r2SCAN+rVV10 predicts that the band of the Si-O stretch of O bonded to Al and Si (mixed with the Al-O stretch of O bonded to Al and Si; one mode per cell) at the reacting site after the step Al-O-H* + Hf(NMe2)4 → Al-O-Hf(NMe2)3* + HNMe2 (earlier: AlMe3 monomer binds at O-H and loses Me as CH4, then H2O replaces the grafted group's Me with OH, releasing CH4 (twice)) on Q³ α-cristobalite SiO2(101) surface (4.9 SiOH nm⁻²) (slab model with a cell area of 1.6 nm²) (remark: the product may have lower forms) has a mean length of the stretching bonds of 1.592 Å, a Cartesian force constant between the bond's two atoms (along the bond) of 31.3 eV/Å² and a share of the named motion in the band of 72 %.

DFT (PBEsol) predicts that Pca2₁ HfO2 with Ba on 6.25% and Ta on 12.5% of the cation sites (zero stress, single Hf26Ta4Ba2O64 SQS cell, homogeneous polarization switching with polar and spacer layers interchanged) (remark: the same calculation in r2SCAN+rVV10 missed its lab check; real films switch at far lower fields) has an intrinsic coercive field from the path's steepest slope (forward) of 10.3 MV/cm and an intrinsic coercive field from the path's steepest slope (backward) of 8.4 MV/cm.

r2SCAN on HSE06 geometries gives Hf-site Rh in ordered Hf0.5Zr0.5O2 (Pc, #7) (polar orthorhombic phase, Hf and Zr in alternate (001) planes, charge 0, spin 1/2, about C1 symmetry, nucleus: O with 1 Rh at 1.98 Å, 1 Zr at 2.21 Å and 1 Hf at 2.22 Å, 1.98 Å from the atom with the most spin) (remark: in a test radical the isotropic part was over 25% off the all-electron value) an isotropic ¹⁷O hyperfine coupling a of -15.8 MHz and an axial ¹⁷O hyperfine coupling b (A∥ = a + 2b) of -19.1 MHz.

r2SCAN meta-GGA predicts that an O atom (bonded to 3 In and 1 Ga; 2.91 Å from the defect) at an O vacancy holding two H (charge +2; as one H on metal and a hydroxyl; the missing O was bonded to 4 In; nearest metals In at 2.2 Å, In at 2.2 Å, In at 2.2 Å, In at 2.7 Å and In at 3.8 Å) in a-InGaO (In:Ga = 3:1) (remark: such values missed their lab check; a learned potential made the glass; the sign means little, as η is near 1) has a quadrupole coupling C_Q of ¹⁷O of 3.22 MHz and a field-gradient asymmetry η of 0.93.

r2SCAN meta-GGA gives a near-interface H_i at the In0.5Ga0.5As(110)/Al2O3 interface (0.2 Å into the amorphous Al2O3 from interface 2, the lower (110) face of In0.5Ga0.5As against Al2O3, bonded to 1 As at charge +1, bonded to 1 Al + 1 Ga at charge -1) (remark: one site in one model; one charge is only metastable; includes a wider rearrangement of the stack; the H stays a proton, with its electrons on the stack's own atoms; the same calculation in HSE06 missed its lab check) a transition level above valence band of In0.5Ga0.5As (0/-1) of -0.24 eV.

DD-RSH-CAM predicts that Ca on Hf's site in 1T-HfS2 (P-3m1) (remark: this charge state isn't settled) has a distance from the Ca atom to its nearest neighbour, S (charge 0) of 2.60 Å, a displacement of the Ca atom from the lattice site (charge 0) of 0.75 Å, a distance from the Ca atom to its nearest neighbour, S (charge -1) of 2.71 Å, a displacement of the Ca atom from the lattice site (charge -1) of 0.02 Å, a distance from the Ca atom to its nearest neighbour, S (charge -2) of 2.70 Å and a displacement of the Ca atom from the lattice site (charge -2) of 0.00 Å.

G0W0@ωB97X-D3(BJ)//ωB97X-D3(BJ) predicts that gaseous ZnCl2(NH3) (name: amminedichlorozinc) (remark: not checked against measurements) has a binding energy of occupied level 2 (counted from the highest, with levels of like energy grouped) of 10.9 eV, a binding energy of occupied level 3 (counted from the highest, with levels of like energy grouped) of 11.3 eV, a binding energy of occupied level 4 (counted from the highest, with levels of like energy grouped) of 11.9 eV, a binding energy of occupied level 5 (counted from the highest, with levels of like energy grouped) of 12.2 eV, a binding energy of occupied level 6 (counted from the highest, with levels of like energy grouped) of 14.7 eV and a binding energy of occupied level 7 (counted from the highest, with levels of like energy grouped) of 17.5 eV.

r2SCAN with half a core hole gives an O atom (neighbours Ga at 1.87 Å (which has 4 O), Zn at 2.03 Å (4 O), In at 2.06 Å (3 O), Zn at 2.17 Å (4 O); 3.27 Å from the defect) at an O vacancy (charge +2; the missing O was bonded to 2 In and 2 Zn; nearest metals In at 2.4 Å, In at 2.4 Å, Zn at 2.6 Å, Zn at 3.4 Å and Zn at 3.5 Å) in amorphous InGaZnO_x (In/Ga/Zn molar ratio 2/1/3) (broadened by 1 eV, energy scale aligned to the experimental peak of ZnO) (remark: such values missed their lab check; a learned potential made the glass) an onset of the O K-edge absorption (where the cross-section reaches 0.25 Mb) of 530.84 eV, a centroid of the O K-edge absorption (over 528 to 548 eV) of 538.79 eV, a peak energy of the O K-edge absorption (1st of 2 peaks) of 537.5 eV and a peak energy of the O K-edge absorption (2nd of 2 peaks) of 540.9 eV.

LAK on r2SCAN geometries predicts that Se-doped InSb (F-43m, 2.3×10²⁰ cm⁻³, 1.56% of Sb sites substituted) (neutral dopants in a periodic supercell, lattice constants fixed at the undoped r2SCAN+rVV10 values, without SOC) (remark: not checked against measurements; the band is ill-defined at some k-points; the Fermi level is uncertain; the sampled k-points may miss some valleys) has a Fermi level above the conduction band edge of 0.821 eV.

RPBE on rescaled r2SCAN geometries predicts that a free-standing 1.27 nm thick (110) film of intermetallic TiAl (P4/mmm, #123) (indices referred to the 4-atom cell, 9 layers, both surfaces Al-terminated, 300 K, current along [1-10]) (remark: not checked against measurements; a lower magnetic state may have been missed) has a ballistic conductance per width of 10.5 G₀/nm, a ballistic conductance per cross-sectional area of 0.637 ×10¹⁵ S/m², a ratio to the bulk's ballistic conductance per area of 0.757 and a ratio to the bulk's conductivity (at the same constant relaxation time) of 0.636.

RPBE predicts that a Si3≡Si• dangling bond near the HfSiO4/Si(001) interface (0.6 Å into the Si from interface 1, the upper (001) face of Si against HfSiO4, total charge 0, reaction: Si• + HF → Si-F + H) (remark: one path at one site in one model; the released atom ends up bonded, not free; the climb out of an intermediate well exceeds this barrier; more than one step, with one saddle converged; not checked against measurements) has a reverse barrier of 0.36 eV.

DFT (PBEsol) gives polar orthorhombic (Pca21) HfO2 with Sr on 3.12% of the cation sites, compensating vacancies on 1.56% of the O sites and uncompensated vacancies on 3.12% of the O sites (stress-free, one quasi-random Hf31SrO61 cell, single domain, axis 1 the long one and 3 along the polarization as counted from fluorite) (remark: not checked against measurements) an elastic constant C11 of 356 GPa, an elastic constant C22 of 358 GPa, an elastic constant C33 of 353 GPa, an elastic constant C23 of 122 GPa, an elastic constant C13 of 114 GPa and an elastic constant C12 of 142 GPa.

r2SCAN+rVV10 gives the reaction O-H* + O-AlMe2* → (O)2AlMe* + CH4 (later ligand exchange; following O-H* + AlMe3 → O-AlMe2* + CH4; the grafted Al is bonded to one O and one OH of the surface) on hydroxylated hexagonal La2O3(0001), with 10.0 OH per nm² (1.20 nm² cell) (remark: other bonds change too) a zero-point correction to the activation barrier of -0.01 eV.

r2SCAN meta-GGA gives Te on As's site next to a vacancy of As in CuAu-I ordered InGaAs2 (P-4m2) (In and Ga in alternate (001) planes (the real alloy is mostly random), charge +2) (remark: such values missed their lab check; one k-point can split like atoms by about 0.3 eV) an initial-state As 3d binding-energy shift from the perfect crystal (one atom 3.4 Å from the defect's centre) of 0.53 eV, an initial-state As 3d binding-energy shift from the perfect crystal (one atom 3.6 Å from the defect's centre) of 0.28 eV, an initial-state As 3d binding-energy shift from the perfect crystal (one atom 4.6 Å from the defect's centre, the lower in value of 2 sorts there) of 0.30 eV, an initial-state As 3d binding-energy shift from the perfect crystal (one atom 4.6 Å from the defect's centre, the higher in value of 2 sorts there) of 0.56 eV, an initial-state As 3d binding-energy shift from the perfect crystal (one atom 5.3 Å from the defect's centre) of 0.49 eV and an initial-state As 3d binding-energy shift from the perfect crystal (mean over 2 atoms 5.4 Å from the defect's centre) of 0.53 eV.

r2SCAN meta-GGA predicts that an O atom (bonded to 4 Zn; 3.09 Å from the defect) at an O vacancy holding one H (charge -1; as H on metal; the missing O was bonded to 1 Ga and 2 Zn; nearest metals Zn at 1.4 Å, Ga at 1.6 Å, Zn at 2.3 Å, Zn at 3.2 Å and Zn at 3.3 Å) in a-GaZnO (Ga:Zn = 1:2) (remark: not checked against measurements; a learned potential made the glass; metals trap two of the electrons, and in HSE06 such forms are almost never as stable as charge +1; without the cell's charged background, about 0.2 eV higher per unit of positive charge; with the core hole its sign may differ) has an initial-state O 1s binding-energy shift (relative to its element's mean in the defect-free film) of 0.26 eV and an initial-state O 1s binding-energy shift (relative to the same atom without the defect) of 0.02 eV.

binary-encounter-Bethe (BEB) theory on G0W0 levels//ωB97X-D3(BJ) gives gaseous ScCl3(OMe2) (name: trichloro(dimethyl ether)scandium) (remark: not checked against measurements) a total electron-impact ionization cross section at 12 eV of 0.339 Å², a total electron-impact ionization cross section at 15 eV of 3.20 Å², a total electron-impact ionization cross section at 20 eV of 8.04 Å², a total electron-impact ionization cross section at 30 eV of 14.8 Å², a total electron-impact ionization cross section at 50 eV of 20.2 Å² and a total electron-impact ionization cross section at 70 eV of 21.3 Å².